| crystal | symmetry | method | remark | E_form [eV atom⁻¹] |
|---|---|---|---|---|
| rhombohedral ordered Si2.5Ge0.5P4 | R-3m, no. 166 | GGA-PBEsol | - | 0.00 |
| monoclinic Ga2SeTe2 | Cc, no. 9 | MACE-MPA-0 (machine-learned potential) | - | -0.44 |
| monoclinic Sc3AsS2Se4 | Cm, no. 8 | r2SCAN+SOC | doubtful: it includes the strain energy of another functional's geometry | -1.55 |
| triclinic MgIn2SeSTe2 | P1, no. 1 | AM05 | - | -0.57 |
| Ga3Al2P4As | R3m | r2SCAN meta-GGA | - | -0.59 |
| hexagonal SrNiP | P-6m2, no. 187 | HSE06 hybrid DFT | - | -0.89 |
| Na2Al2STeSe2 | C2 | r2SCAN meta-GGA | - | -1.18 |
| hexagonal Zr3Ti3Ge2P | P-62m, no. 189 | r2SCAN meta-GGA | - | -1.02 |
| pyrochlore Lu2Sn2O7 | - | r2SCAN+D3(BJ)-ATM | - | -2.84 |
| tetragonal Mn2VAl3 | P4/mmm, no. 123 | GGA-PBEsol | - | -0.22 |
| trigonal SnVS3Se | P3m1, no. 156 | LAK | doubtful: it includes the strain energy of another functional's geometry | -0.61 |
| tetragonal MgTiPt2 | P4/mmm, no. 123 | r2SCAN meta-GGA | - | -0.98 |
| CuSi2P3 | Imm2 | PBEsol+D3(BJ) | - | -0.20 |
| hexagonal SrAuSi | P-6m2, no. 187 | DFT-LDA | - | -0.70 |
| tetragonal NbRu2Pt | P4/mmm, no. 123 | r2SCAN meta-GGA | - | -0.44 |
| Sr3AlO | Pm-3m | optB88-vdW | - | -1.35 |